DFT results

Task: estimate the r²SCAN+rVV10 result for Bi2MgO4 in C2/m.
Answer: bulk modulus 67 GPa

Task: estimate the DFT-r2SCAN result for a (0001)-oriented TiWNi6 surface in P-6m2 (remark: on the TiNi3 side of (0001), with the saddle 0.50 eV below the gas).
Answer: barrier to splitting gaseous H2O in r2SCAN 0.00 eV

Task: estimate the DFT-r2SCAN result for a (01-12)-oriented Ra5Ta4O15 surface in P-3m1.
Answer: surface energy 0.83 J/m²

Task: estimate the DFT-r2SCAN result for a (310)-oriented Nb4Fe4Si7 surface in I4/mmm.
Answer: work function 4.55 eV

Q: What does DFT-r2SCAN give for KVOF4 in P21/c?
A: The net moment is 0.00 μB per atom.

Task: estimate the DFT-r2SCAN result for the (0001) face of BaZr(BO3)2 (barium zirconium borate) in R-3c (remark: about 2.8 eV more on a face of like energy).
Answer: semilocal electron affinity -0.46 eV and semilocal ionisation energy 4.40 eV

Task: estimate the DFT-PBEsol result for Rh2As in Pnma.
Answer: bulk modulus 217 GPa

Q: What does DFT-PBEsol give for Y2SeS in R3m?
A: The density is 5.49 g/cm³, the energy above competing phases is -9 meV/atom and the states at Fermi level is 0.16 per eV per atom.

Q: What does band alignment in G0W0 (on r²SCAN's bands) give for a (001)-oriented tetragonal barium molybdate surface?
A: The ionisation energy by G0W0 is 8.47 eV and the electron affinity by G0W0 at the most stable face is 1.98 eV.

Q: What does DFT-r2SCAN give for Sr5Si3 in I4/mcm?
A: The shear modulus is 24 GPa and the Young's modulus is 58 GPa.

Task: estimate the DFT-r2SCAN result for a (100)-oriented KLi3SiO4 surface in I4/m.
Answer: surface energy 0.87 J/m²

Q: What does DFT-r2SCAN give for Nd4Ni7In8 in Cmmm?
A: The shear modulus is 40 GPa and the Young's modulus is 105 GPa.

Q: What does DFT-HSE06 give for YWN2 in P-1?
A: The theoretical least direct gap is 0.76 eV and the theoretical band gap with spin-orbit coupling is 0.29 eV.

Q: What does r²SCAN+U give for CaFe2O4 in Cmcm?
A: The net moment is 0.00 μB per atom.

Q: What does DFT-HSE06 give for Ag16Al7SbB8O32 in I-4?
A: The volume is 11.2 Å³ per atom.

Q: What does DFT-r2SCAN give for Hf3TaO in Pm-3m?
A: The volume is 17.5 Å³ per atom.

Q: What does DFT-HSE06 give for KGaTe2 in I-42d?
A: The theoretical least direct gap is 2.12 eV and the theoretical band gap with spin-orbit coupling is 1.98 eV.

Q: What does r²SCAN+rVV10 give for MgHgTe2 in R3m?
A: The shear modulus is 13 GPa and the Young's modulus is 35 GPa.

Task: estimate the DFT-r2SCAN result for Gd2MgCo2 in Cmmm.
Answer: surface energy of the lowest termination of the easiest face 0.76 J/m² and work function of the lowest termination of the easiest face 2.88 eV

Q: What does r²SCAN+rVV10 give for Cu2GaAlTe4 in C2?
A: The binding energy of a hydrogen-like donor is 12.4 meV, the orbital radius of a hydrogen-like donor is 50.1 Å and the static permittivity that screens a point charge is 11.6.

Task: estimate the DFT-r2SCAN result for TaNb6Ga in Pm-3.
Answer: bulk modulus 177 GPa

Q: What does DFT-HSE06 give for Tl3TaSe4 (thallium tantalum selenide) in I-43m?
A: The theoretical band gap is 2.91 eV.

Task: estimate the DFT-HSE06 result for orthorhombic perovskite zinc metagermanate.
Answer: energy of formation -1.55 eV per atom

Q: What does r²SCAN+rVV10 give for the (100) surface of YRuAl in Pnma?
A: The surface energy is 1.70 J/m².

Task: estimate the r²SCAN+rVV10 result for a (11-20)-oriented HgCd4Se5 surface in P3m1.
Answer: ionization potential 5.84 eV

Task: estimate the DFT-r2SCAN result for a (10-14)-oriented mu-Nb6Ni7 surface.
Answer: surface energy 2.54 J/m²

Task: estimate the r²SCAN+U, at the ground state's structure result for LuYO3 in Pnma.
Answer: estimated depth of Ce³⁺'s 5d level below the conduction band 0.70 eV

Q: What does r²SCAN+rVV10 give for a (01-11)-oriented SrInGeH surface in P3m1 (remark: may be polar)?
A: The surface energy is 0.96 J/m².

Q: What does DFT-r2SCAN give for the (103) surface of Sc2CoZn in P4/mmm?
A: The work function is 3.60 eV.

Q: What does DFT-r2SCAN give for interstitial Pd in Pd7In in I4/mmm (remark: with the framework broken)?
A: The binding energy of one added Pd atom is -3.63 eV.

Q: What does DFT-r2SCAN give for the neutral V_{Ca} defect in Ca2SiB2O7 in P-421m?
A: The change of the net moment by a vacancy is 2 μB.

Task: estimate the DFT-r2SCAN result for a (100)-oriented CaTi3O7 surface in Pnma.
Answer: surface energy 0.55 J/m²